Simulation summary

Within DFT (LDA), a (10-10)-oriented NiAs-type SnAu surface (film thickness 11.3 Å) (remark: doubtful: it includes the strain energy of another functional's geometry) is found to have a surface energy σ of 0.9 J/m2.
Within DFT-PBE, a (010)-oriented α-vanadium(V) oxide surface (film thickness 17.5 Å) (remark: doubtful: it includes the strain energy of another functional's geometry) is found to have a surface energy σ of 0.5 J/m2.
Within DFT-PBE, the (110) surface of chalcopyrite CuInSe2 [I-42d] (10.2 Å film) (remark: doubtful: it includes the strain energy of another functional's geometry) is found to have a surface energy σ of 0.4 J/m2.
The (001) surface of rutile VO2 [P42/mnm] (7.1 Å film) was studied in RPBE, where its surface energy σ equals 1.1 J/m2.
Within DFT-PBEsol, a (100)-oriented monoclinic cobalt monogermanide surface (film thickness 5.8 Å) (remark: doubtful: it includes the strain energy of another functional's geometry) is found to have a surface energy σ of 2.1 J/m2.
a (010)-oriented VTaO₅ surface [P2₁/m, monoclinic] (film thickness 3.7 Å) was studied in r²SCAN+rVV10 (remark: doubtful: it includes the strain energy of another functional's geometry), where its surface energy σ equals 0.7 J/m2.
Within optB86b-vdW, a (001)-oriented rutile tin dioxide surface (film thickness 9.7 Å) (remark: doubtful: it includes the strain energy of another functional's geometry) is found to have a surface energy σ of 2.1 J/m2.
The (100) surface of TiSiGe [C2/m] (6.9 Å film) was studied in DFT (LDA) (remark: doubtful: it includes the strain energy of another functional's geometry), where its surface energy σ equals 1.7 J/m2.